Task: estimate the RPBE result for interstitial hydrogen at an asymmetric 70° grain boundary in hexagonal close-packed ruthenium, boundary planes (10 -6 -4 1)/(8 -6 -2 -9) (site 1 of 112, sorted from most to least stable with an ML potential, 0.99 solute atoms nm⁻²) (remark: not checked against measurements).
Answer: segregation energy from its most stable site in bulk Ru (negative if bound) -0.36 eV